Simulation summary

| compound | space group | theory | result |
|---|---|---|---|
| ordered In0.5Ga0.5Se | #31 | PBEsol | lattice parameter a 3.962 Å; unit cell dimension b 4.556 Å; lattice constant c 10.56 Å; ρ 5.969 g/cm^3; average nearest-neighbor distance 2.517 Å |
| IrNi2InC | P4/mmm | r²SCAN | lattice parameter a 3.932 Å; lattice constant c 4.004 Å; ρ 11.71 g/cm^3; average nearest-neighbor distance 2.136 Å; mean interatomic distance between carbon and its 6 nearest neighbouring atoms 1.978 Å |